First-principles data

According to optB86b-vdW on r²SCAN geometries, calcium diffusing by the vacancy mechanism in AlRu (space group Pm-3m) (Al-site substitutional–vacancy pair, vacancy also on the Al site) (remark: the same calculation in r2SCAN missed its lab check; an upper bound; the vacancy wasn't relaxed in its final electronic state) has a Q at fixed vacancy concentration of 2.81 eV.
At the HSE06 + one-dimensional multiphonon theory level, Ir on Ge's site in rutile GeO2 (space group P42/mnm) (net spin 2 μB at charge +1 and 1 μB at charge 0) (remark: other routes probably dominate; depends on where the coupling is taken; such values missed their lab check badly, and real capture can be far faster) shows a direct MPE hole capture cross section at 300 K (initial charge 0) of 8.9e-21 cm², a direct MPE hole capture cross section at 150 K (initial charge 0) of 1e-20 cm², a direct MPE hole capture cross section at 450 K (initial charge 0) of 1e-20 cm², a hole capture coefficient C_p at 300 K by direct multiphonon capture, initial charge state 0 of 9.2e-14 cm³/s and an E_a(σ_p) near 300 K, q = 0 before capture of 0.00 eV.
According to PBEsol ΔSCF on r²SCAN+rVV10 geometries, a C atom (in C3H7O; bonded to H, O and 2 C) of reacted Ti(OiPr)4 (split into C9H21O3Ti (on O and Zr) and C3H7O (on Zr)) on clean monoclinic ZrO2(-111) surface (surface coverage 0.56 nm⁻²) (remark: not checked against measurements; other products may be lower) has a core-level C 1s binding-energy shift (relative to C bonded to H, O and 2 C in gaseous Ti(OiPr)4) of -0.65 eV.
According to G0W0@ωB97X-D3(BJ)//ωB97X-D3(BJ), gaseous ReOF5 (name: pentafluorooxorhenium) (remark: not checked against measurements) has a BE of occupied level 7 (levels counted from the highest, degeneracies grouped) of 19.0 eV, a BE of occupied level 8 (levels counted from the highest, degeneracies grouped) of 19.5 eV, a BE of occupied level 9 (levels counted from the highest, degeneracies grouped) of 20.0 eV, a BE of occupied level 10 (levels counted from the highest, degeneracies grouped) of 31.6 eV, a BE of occupied level 11 (levels counted from the highest, degeneracies grouped) of 36.6 eV and a BE of occupied level 12 (levels counted from the highest, degeneracies grouped) of 37.8 eV.
According to DD-PBE0 on HSE06 geometries, a Be_{Al}-Be_{Al} pair in 2H-AlN (charge -1, spin 1/2, about Cs symmetry, nucleus: Be with 4 N at 1.77 to 1.84 Å, part of the defect, 1.77 Å from the atom with the most spin) has an isotropic part of the beryllium-9 hyperfine coupling tensor of 4.23 MHz, an axial component b of the beryllium-9 hyperfine tensor (A∥ = A_iso + 2b) of -1.04 MHz, an e²qQ/h (⁹Be) of 0.24 MHz and an integrated spin magnetization in the atom's Voronoi volume of -0.006 electrons.
At the r²SCAN with a full core hole level, an O atom (neighbours In at 2.09 Å (which has 4 O), In at 2.17 Å (6 O), In at 2.19 Å (5 O), In at 2.27 Å (6 O)) in amorphous In-Ga-Zn-O (In:Ga:Zn = 4:1:1) (sample 7, generated by quenching, no defect introduced, smeared by 1 eV, energy axis anchored to the peak position measured for ZnO) (remark: such values missed their lab check; a learned potential made the glass) shows an O K-edge absorption onset at a cross section of 0.25 Mb of 531.73 eV, an O K-edge XAS intensity-weighted average energy (IWAE, 528–548 eV) of 538.09 eV, an O K-edge NEXAFS peak position (1st of 3) of 533.4 eV, an energy of the 2nd of 3 peaks in the O K-edge XANES of 536.7 eV and an energy of the 3rd of 3 peaks in the O K-edge XAS spectrum of 538.7 eV.
At the r²SCAN on HSE06 geometries level, a F_{i}-Cd_{Ga} pair in wurtzite GaN (charge -1, spin 1/2, about C1 symmetry, nucleus: N with 4 Ga at 1.94 to 1.96 Å, 2.78 Å from the atom with the most spin) shows a quadrupolar coupling constant C_Q for nitrogen-14 of 0.22 MHz and an integrated spin magnetization in the atom's Voronoi volume of 0.094 electrons.
At the r²SCAN+rVV10 level, the band of the O-H stretch of weakly hydrogen-bonded OH bonded to Si (the lower in wavenumber of 2 such; 2 modes per cell) at the reacting site before the step O-H* + SiMe3Cl → O-SiMe2Cl* + CH4 on α-cristobalite SiO2(101) surface with 4.9 single silanol groups per nm² (1.6 nm² supercell) (remark: such values missed their lab check in r2SCAN+rVV10; rough for a hydrogen-bonded group) shows a 0→1 transition wavenumber (Morse oscillator estimate) of 3499 cm⁻¹.
According to HSE06, a Cu_{i}-Sc_{Hf} pair in monoclinic HfO2 (charge +1, spin 1/2, about C1 symmetry, nucleus: O with 1 Cu at 1.93 Å and 3 Hf at 2.15 to 2.21 Å, 1.93 Å from the atom with the most spin) has an isotropic hyperfine interaction with the oxygen-17 nucleus of -40.5 MHz, an axial component of the ¹⁷O hyperfine tensor, (A∥ − A_iso)/2 of -15.7 MHz, a ¹⁷O quadrupolar coupling constant C_Q of -3.12 MHz, a η of 0.88, an integrated spin magnetization in the atom's Voronoi volume of 0.086 electrons and a s contribution to the site's PAW-sphere spin magnetisation of 0.005 electrons.
At the DD-PBE0 level, interstitial F in amorphous InGaZnO4 (cooled at 3 K/ps) (at a site where it rests at charge -1 as a fluoride ion, with F bonded to Zn at 2.04 Å, In at 2.23 Å, Zn at 2.30 Å, In at 2.43 Å, Fermi level at the conduction band minimum, against ½F2) (remark: a learned potential made the glass; not checked against measurements; one site in one model; includes a lasting rearrangement of the glass) shows an E_form, charge state -1 of -3.60 eV.
According to RPBE//r²SCAN+rVV10, the reaction H2S(g) → SH* + H* (dissociative adsorption; SH goes to the Ga atom and H to the As atom) at two bonded surface atoms (bare Ga and bare As) on clean GaAs(111)A-2×2 (1.66 nm² cell) (remark: r2SCAN+rVV10 missed its lab check on barriers) has an activation energy with respect to the adsorbed reactant of 0.71 eV, a transition-state energy relative to the separated reactants of 0.70 eV and a reverse activation barrier E_a(rev) of 0.84 eV.
According to r²SCAN, Al3Sc (space group Pm-3m) (L12 structure, under a constant hydrostatic pressure of 4 GPa, in tension along [100], other stresses relaxed, stress and strain counted from the hydrostatic state) (remark: past the first instability in r2SCAN) has a volume change at 15% tensile strain of 9.9 %, a volume change at 17.5% tensile strain of 11.4 %, a volume change at 20% tensile strain of 13.2 %, a volume change at 22.5% tensile strain of 15.2 %, a volume change at 25% tensile strain of 16.9 % and a volume change at 27.5% tensile strain of 18.6 %.